Calculated properties

Formula; System; Functional; Remark; Result
perovskite BaTiO3; (001) film clamped to the lattice of SrRuO3, space group P4mm, pseudocubic axes a ≤ b, single domain at 0 K and fixed strain; r2SCAN+rVV10 with PBEsol's Born charges and ε∞; "this method missed its lab check; the cell is polar, so this may be a frozen ferroelectric's response"; "average static permittivity ⟨εs⟩ 111; out-of-plane ε(0) 20.1; static relative permittivity along the a axis 156; static dielectric constant along b 156; static dielectric constant along c 20.1"
coherent rutile TiO2/HfO2 multilayer with periodic (110) stacking; 3 and 1 cation planes in turn, stress-free, space group Pm, the ideal rutile cell's axes a ≤ b, single domain at 0 K and fixed strain; LDA; "the same calculation in r2SCAN+rVV10 missed its lab check; the rutile cell can't hold a distortion that may lower it; the cell is polar, so this may be a frozen ferroelectric's response; its symmetry isn't settled; undoped rutile TiO2 comes out much too soft"; "average static permittivity ⟨εs⟩ 146; static permittivity ε⊥ perpendicular to the layers 98.6; static relative permittivity along the a axis 71.9; static dielectric constant along b 71.9; static dielectric constant along c 295"
monoclinic (P21/c) Hf0.5Zr0.5O2 with Ca on 3.12% of the cation sites and compensating vacancies on 1.56% of the O sites; clamped to the polar phase's (001) plane at -2% biaxial strain, in its own lowest orientation, one quasi-random Zr16Hf15CaO63 cell; r²SCAN; not checked against measurements; "average low-frequency dielectric constant at constant strain 17.8; static κ normal to the film at fixed strain, long axis out-of-plane, 2-fold axis in-plane 15.4; average high-frequency dielectric constant ε∞ 4.67; minimum principal value of the static relative permittivity tensor at fixed strain 15.0; intermediate principal static dielectric constant at constant strain 18.9; ε_max^S (static, largest principal value) 19.5"
La-doped polar orthorhombic Hf0.5Zr0.5O2 (Pca2₁) with La on 6.25% of cation sites and charge-compensating vacancies on 1.56% of O sites; (001) film at +1% biaxial strain, one quasi-random Hf15Zr15La2O63 cell; r2SCAN+rVV10; not checked against measurements; "average low-frequency dielectric constant at constant strain 24.9; film k value (static, out-of-plane, fixed strain) 26.3; average high-frequency dielectric constant ε∞ 4.85; static dielectric tensor component ε11 at fixed strain, with 1 along the long axis a 21.8; static relative permittivity εr along the b axis at constant strain 26.6; static k value along the polar c axis at fixed strain 26.3"
polar orthorhombic (Pca21) Hf0.5Zr0.5O2 with Ta on 3.12% of the cation sites and N on 1.56% of the anion sites; stress-free, one quasi-random Zr16Hf15TaO63N cell; GGA-PBEsol; -; "average low-frequency dielectric constant at constant strain 24.7; static dielectric tensor component ε11 at fixed strain, with 1 along the long axis a 21.5; static relative permittivity εr along the b axis at constant strain 27.1; static k value along the polar c axis at fixed strain 25.4"
baddeleyite-type (P21/c) ZrO2 with Ge substituting 6.25% of the cations and uncompensated vacancies on 3.12% of the O sites; stress-free, one quasi-random Zr30Ge2O62 cell; r²SCAN; not checked against measurements; "average low-frequency dielectric constant at constant strain 20.4; average high-frequency dielectric constant ε∞ 4.94; minimum principal value of the static relative permittivity tensor at fixed strain 17.5; intermediate principal static dielectric constant at constant strain 21.1; ε_max^S (static, largest principal value) 22.4"
polar orthorhombic (Pca21) HfO2 with Sc on 9.38% of the cation sites and P on 9.38% of the cation sites; stress-free, one quasi-random Hf26Sc3P3O64 cell; GGA-PBEsol; -; "average low-frequency dielectric constant at constant strain 23.0; static dielectric tensor component ε11 at fixed strain, with 1 along the long axis a 20.7; static relative permittivity εr along the b axis at constant strain 22.5; static k value along the polar c axis at fixed strain 25.8"
Si-doped tetragonal ZrO2 (P42/nmc) with 6.25% of the cation sites substituted; clamped to the polar phase's (001) plane at 0% biaxial strain, in its own lowest orientation, one quasi-random Zr30Si2O64 cell; LDA; "the same calculation in r2SCAN+rVV10 missed its lab check; the tetragonal cell is distorted, and is tetragonal only on average"; "average low-frequency dielectric constant at constant strain 32.4; static ε^S33 in the film frame, with the fourfold axis in the film plane 36.9; minimum principal value of the static relative permittivity tensor at fixed strain 19.8; intermediate principal static dielectric constant at constant strain 33.5; ε_max^S (static, largest principal value) 44.0"
RP-type layered perovskite Ca3Zr2O7; (001) film at +2% biaxial strain, space group Cmc21, the ideal Ruddlesden-Popper cell's axes a ≤ b, single domain at 0 K and fixed strain; LDA; not checked against measurements; "average static permittivity ⟨εs⟩ 28.3; out-of-plane ε(0) 20.8; static relative permittivity along the a axis 32.0; static dielectric constant along b 32.0; static dielectric constant along c 20.8"
Ca-doped polar orthorhombic HfO2 (Pca2₁) with Ca on 3.12% of cation sites and charge-compensating vacancies on 1.56% of O sites; (001) film at +1% biaxial strain, one quasi-random Hf31CaO63 cell; LDA; not checked against measurements; "average low-frequency dielectric constant at constant strain 21.9; film k value (static, out-of-plane, fixed strain) 22.0; average high-frequency dielectric constant ε∞ 5.09; static dielectric tensor component ε11 at fixed strain, with 1 along the long axis a 19.6; static relative permittivity εr along the b axis at constant strain 24.0; static k value along the polar c axis at fixed strain 22.0"
rocksalt MgO with 2 Mg replaced by Be in a supercell of 16 formula units; one quasi-random cell, (111) film at +2% biaxial strain, space group P1, pseudocubic axes a ≤ b ≤ c, single domain at 0 K and fixed strain; LDA; "the same calculation in r2SCAN+rVV10 missed its lab check; r2SCAN+rVV10 misses the rise in permittivity seen in real (Be,Mg)O films"; "average static permittivity ⟨εs⟩ 10.3; out-of-plane ε(0) 10.1; static relative permittivity along the a axis 10.0; static dielectric constant along b 10.1; static dielectric constant along c 10.9"
polar orthorhombic (Pca21) ZrO2 with In on 12.5% of the cation sites and Nb on 12.5% of the cation sites; stress-free, one quasi-random Zr24In4Nb4O64 cell; GGA-PBEsol; -; "average low-frequency dielectric constant at constant strain 28.0; static dielectric tensor component ε11 at fixed strain, with 1 along the long axis a 23.7; static relative permittivity εr along the b axis at constant strain 30.6; static k value along the polar c axis at fixed strain 29.6"
tetragonal P42/nmc HfO2 with In substituting 6.25% of the cation sites and charge-compensating vacancies on 1.56% of the O sites; clamped to the polar phase's (111) plane at +2% biaxial strain, in its own lowest orientation, one quasi-random Hf30In2O63 cell; GGA-PBEsol; "the same calculation in r2SCAN+rVV10 missed its lab check; the tetragonal cell is distorted, and is tetragonal only on average"; "average low-frequency dielectric constant at constant strain 32.7; static permittivity normal to the film at fixed strain, with its fourfold axis at about 55° to the film's normal 28.8; minimum principal value of the static relative permittivity tensor at fixed strain 20.3; intermediate principal static dielectric constant at constant strain 34.5; ε_max^S (static, largest principal value) 43.3"
Hf0.5Zr0.5O2 with the monoclinic P21/c structure and dual cation substitution by Al (9.38%) and P (9.38%); stress-free, one quasi-random Hf13Zr13Al3P3O64 cell; r²SCAN; -; "average low-frequency dielectric constant at constant strain 19.5; minimum principal value of the static relative permittivity tensor at fixed strain 15.9; intermediate principal static dielectric constant at constant strain 19.6; ε_max^S (static, largest principal value) 22.8"
perovskite CaTiO3; (110) film at +2% biaxial strain, space group Pna21, pseudocubic axes a ≤ b, single domain at 0 K and fixed strain; r2SCAN+rVV10 with PBEsol's Born charges and ε∞; "this method missed its lab check; the cell is polar, so this may be a frozen ferroelectric's response; r2SCAN+rVV10 overestimates undoped CaTiO3's permittivity"; "average static permittivity ⟨εs⟩ 180; out-of-plane ε(0) 218; static relative permittivity along the a axis 234; static dielectric constant along b 234; static dielectric constant along c 72.9"
tetragonal P42/nmc phase of ZrO2 with 12.5% Ce on cation sites, the dopants filling neighbouring cation planes one after another, planes normal to the polar phase's b axis; stress-free, Zr28Ce4O64 cell; LDA; the same calculation in r2SCAN+rVV10 missed its lab check; "average low-frequency dielectric constant at constant strain 38.9; minimum principal value of the static relative permittivity tensor at fixed strain 23.1; intermediate principal static dielectric constant at constant strain 43.7; ε_max^S (static, largest principal value) 49.8"
Y-substituted m-phase ZrO2 (P21/c) with an Y cation fraction of 6.25% and a compensating O-vacancy fraction of 1.56%; stress-free, one quasi-random Zr30Y2O63 cell; r²SCAN; -; "average low-frequency dielectric constant at constant strain 19.7; average high-frequency dielectric constant ε∞ 4.75; minimum principal value of the static relative permittivity tensor at fixed strain 16.7; intermediate principal static dielectric constant at constant strain 20.3; ε_max^S (static, largest principal value) 22.0"
(In, Ta) co-doped rutile TiO2 with 2 In and 2 Ta on Ti sites in 8 formula units; lowest arrangement found, stress-free, space group Ima2, the ideal rutile cell's axes a ≤ b, single domain at 0 K and fixed strain; r2SCAN+rVV10 with PBEsol's Born charges and ε∞; "this method missed its lab check; undoped rutile TiO2 comes out much too soft"; "average static permittivity ⟨εs⟩ 102; static relative permittivity along the a axis 107; static dielectric constant along b 107; static dielectric constant along c 90.8"
tetragonal P42/nmc ZrO2 with Gd substituting 6.25% of the cation sites and charge-compensating vacancies on 1.56% of the O sites; stress-free, one quasi-random Zr30Gd2O63 cell; r2SCAN+rVV10; this method missed its lab check; "average low-frequency dielectric constant at constant strain 41.6; minimum principal value of the static relative permittivity tensor at fixed strain 21.2; intermediate principal static dielectric constant at constant strain 51.3; ε_max^S (static, largest principal value) 52.2"
Zn-substituted m-phase ZrO2 (P21/c) with a Zn cation fraction of 3.12% and a compensating O-vacancy fraction of 1.56%; clamped to the polar phase's (111) plane at +2% biaxial strain, in its own lowest orientation, one quasi-random Zr31ZnO63 cell; r2SCAN+rVV10; not checked against measurements; "average low-frequency dielectric constant at constant strain 21.3; static κ normal to the film at fixed strain, with the long axis about 55° and the 2-fold axis about 55° off the film normal and the normal in the obtuse angle 22.4; average high-frequency dielectric constant ε∞ 4.99; minimum principal value of the static relative permittivity tensor at fixed strain 18.5; intermediate principal static dielectric constant at constant strain 22.2; ε_max^S (static, largest principal value) 23.2"
tetragonal P42/nmc phase of HfO2 with 6.25% Ce on cation sites, the dopants filling neighbouring cation planes one after another, planes normal to the polar phase's b axis; stress-free, Hf30Ce2O64 cell; HSE; "the same calculation in r2SCAN+rVV10 missed its lab check; functionals disagree widely"; "average low-frequency dielectric constant at constant strain 82.6; minimum principal value of the static relative permittivity tensor at fixed strain 18.6; intermediate principal static dielectric constant at constant strain 111.9; ε_max^S (static, largest principal value) 117.3"
rutile TiO2 with 1 Ge for Ti in 8 formula units; (110) film clamped to the lattice of MoO2, space group Cm, the ideal rutile cell's axes a ≤ b, single domain at 0 K and fixed strain; GGA-PBEsol; "the same calculation in r2SCAN+rVV10 missed its lab check; for one orientation of the dopants; the cell is polar, so this may be a frozen ferroelectric's response; undoped rutile TiO2 comes out much too soft"; "average static permittivity ⟨εs⟩ 63.6; out-of-plane ε(0) 71.2; static relative permittivity along the a axis 55.1; static dielectric constant along b 55.1; static dielectric constant along c 80.4"
polar orthorhombic (Pca21) ZrO2 with Ge on 6.25% of the cation sites; (001) film at -1% biaxial strain, one quasi-random Zr30Ge2O64 cell; r2SCAN+rVV10; not checked against measurements; "average low-frequency dielectric constant at constant strain 25.5; film k value (static, out-of-plane, fixed strain) 30.1; average high-frequency dielectric constant ε∞ 5.00; static dielectric tensor component ε11 at fixed strain, with 1 along the long axis a 19.9; static relative permittivity εr along the b axis at constant strain 26.5; static k value along the polar c axis at fixed strain 30.1"
perovskite CaTiO3 with 4 La for Ca and 4 Al for Ti in 8 formula units; one quasi-random cell, stress-free, space group P1, pseudocubic axes a ≤ b ≤ c, single domain at 0 K and fixed strain; LDA; "the same calculation in r2SCAN+rVV10 missed its lab check; the perovskite cell's tilts and polarity may come from its cation order; r2SCAN+rVV10 overestimates undoped CaTiO3's permittivity"; "average static permittivity ⟨εs⟩ 41.4; static relative permittivity along the a axis 42.2; static dielectric constant along b 37.8; static dielectric constant along c 44.1"